{"formula": "CrTe2 (chromium ditelluride)", "case": "2D sheet, -1.6% uniaxial strain along the shortest lattice vector", "xc": "GGA-PBE", "net spin moment [μ_B/atom]": 0.80}
{"formula": "tetragonal rutile vanadium(IV) oxide", "xc": "revPBE", "net spin moment [μ_B/atom]": 0.33}
{"formula": "trigonal HfZrVS6", "sg": "P3m1", "case": "in the unit cell of HfZrVSe6", "xc": "PBE+D3(BJ)", "net spin moment [μ_B/atom]": 0.11}
{"formula": "orthorhombic MnFePd3Ni3", "sg": "Pmmm", "case": "under 3 GPa pressure", "xc": "BLYP", "net spin moment [μ_B/atom]": 1.18}
{"formula": "orthorhombic AlCoPtNi", "sg": "Pmmm", "xc": "WC", "net spin moment [μ_B/atom]": 0.42}
{"formula": "hcp cobalt metal", "xc": "GGA-PBEsol", "net spin moment [μ_B/atom]": 1.58, "observed": "saturation moment per atom 1.72 μB (from saturation magnetisation)"}
{"formula": "rhombohedral PdCoOTe", "sg": "R3m", "xc": "r²SCAN", "net spin moment [μ_B/atom]": 0.66}
{"formula": "HfNb2VO8", "sg": "Cmmm", "case": "+1.6% uniaxial strain along [001]", "xc": "optB86b-vdW", "net spin moment [μ_B/atom]": 0.24}
{"formula": "MoCrSn4", "sg": "P6222", "xc": "GGA-PBE", "net spin moment [μ_B/atom]": 0.07}
{"formula": "Heusler FeCo2In", "xc": "revPBE", "net spin moment [μ_B/atom]": 1.33}
{"formula": "L12 NiPt3", "sg": "Pm-3m", "xc": "SCAN", "net spin moment [μ_B/atom]": 0.00}
{"formula": "tetragonal Fe2Pt3Pd3", "sg": "P-4m2", "case": "in the unit cell of Fe2Pt3Ni3", "xc": "GGA-PBE", "net spin moment [μ_B/atom]": 1.02}